When the Ru-Cu-Zn-Ga compound RuCuZnGa in Pmmm is calculated with r2SCAN, the K0 is 177 GPa.
When SrYAl in Cmcm is calculated with r2SCAN, the Re(ε) at 633 nm is -1.9 and the ε″(633 nm) is 15.
When NaVSe2 in R-3m is calculated with r2SCAN, the density is 4.60 g/cm3. As measured, NaVSe2 (R-3m) has a density of 4.63 g/cm³ (type II, NaCrS2 type, 300 K, X-ray density, X-ray diffraction).
When cesium tin sulfide (CsSnS₃) in P1̄ is calculated with r²SCAN+rVV10, the average atomic basin volume of cesium from Bader analysis is 38.2 Å^3, the average atomic basin volume of tin from Bader analysis is 16.7 Å^3 and the average atomic basin volume of sulfur from Bader analysis is 32.0 Å^3.
When the La-Mg-Ag compound La₃Mg₉Ag₂ in Immm is calculated with r2SCAN, the reflectance at 450 nm is 58 %, the reflectance at 550 nm is 68 %, the reflectance at 633 nm is 68 % and the reflectance at 650 nm is 68 %.
When RbV(SO₄)₂ in R3̄ is calculated with r²SCAN+U, the electron effective mass m* is 8.70 m_0.
We ran r2SCAN on the Mn-Pd-Sn compound MnPd₅Sn₃ in P6₃/mcm and found that its DOS at the Fermi level (SOC included) is 0.30 per eV per atom.
When the Mg-Hf-Ti-Rh compound Mg₂HfTiRh₄ in P4/mmm is calculated with r2SCAN, the average atomic basin volume of magnesium from Bader analysis is 5.0 Å^3, the average atomic basin volume of hafnium from Bader analysis is 12.8 Å^3, the average atomic basin volume of titanium from Bader analysis is 9.6 Å^3 and the average atomic basin volume of rhodium from Bader analysis is 22.2 Å^3.